Simulation summary

Calculations on CaMn2O6 [C2/m] with r²SCAN+U yield a magnetization M of 0.00 Bohr magnetons per atom.

Calculations on Zr2MoIr [Fm-3m] with DFT-r2SCAN yield a ħω_p of 5.56 eV, a r.m.s. Fermi speed of 4.75 ×10⁵ m/s and an electrical resistivity times electron MFP of 9.83 ×10⁻¹⁶ Ω m².